Within rev-vdW-DF2//r2SCAN+rVV10, tetrakis(tert-butoxo)hafnium adsorbed on a full inhibitor layer of acetic acid (bound by AcOH + OH* → C2H3O2* + H2O; 3.4 per nm²) on OH-terminated amorphous SiO₂ (4.1 OH nm⁻²) (1.45 nm² cell) (remark: not checked against measurements; one patch of a glass that a learned potential made; the slab has a lower form) is found to have an energy of molecular adsorption, with negative values meaning bound of -0.99 eV.